PtBa4 (#221) / HSE06 hybrid DFT / bulk modulus B_0: 17 GPa
InAl5As4Bi2 (P3m1) / r2SCAN meta-GGA / bulk modulus B_0: 59 GPa
SnAlBa6Sb (#174) / PET-OMat-S (machine-learned potential) / bulk modulus B_0: 21 GPa
ZnPd3Sr2Ge4 (#115) / DFT (PBEsol) / bulk modulus B_0: 90 GPa